DFT results

Formula; Space group; Case; Method; Remark; Result
BiSbSe2Te; -; nanosheet, isotropic in-plane strain of +1%; r2SCAN meta-GGA; without LO-TO splitting; highest zone-center phonon frequency 182 cm-1
HfSiGe2; P-4m2, #115; -; SCAN; -; "density of states within about 0.2 eV of the Fermi level 0.299 states/eV per atom; mean Fermi velocity 3.375 10⁵ m/s"
ZnO; -; biaxially strained by -3% in the (0001) plane; PET-MAD-S 1.6 (machine-learned potential); -; lowest optical phonon at the zone centre (negative if imaginary) 82.68 cm⁻¹
ordered Ba0.5Sr0.5HfO3; Amm2, #38; -; DFT (PBEsol); -; mean electron effective mass 0.56 m_e
Pb2ZrSnO6; P4/mmm, #123; -; DFT (PBE); without LO-TO splitting; highest zone-center phonon frequency 716 cm-1
LaZn3Si2; P6/mmm; started as P63/mcm; MACE-MPA-0 (machine-learned potential); -; formation energy -0.21 eV/atom
Nb2WVO8; Cmm2, #35; biaxially strained by -1.5% in the (001) plane; SevenNet-l3i5 (machine-learned potential); -; volume 12.0 Å³/atom
WMoS3Se; P3m1; +1% biaxial strain in the (0001) plane; PBE+D3(BJ); -; "lattice constant a 3.211 Å; lattice constant c 24.45 Å; density 6.920 g/cm³; mean distance to the nearest neighbour 2.442 Å; shortest distance from W to its first shell of neighbours 2.420 Å; longest distance from W to its first shell of neighbours 2.420 Å"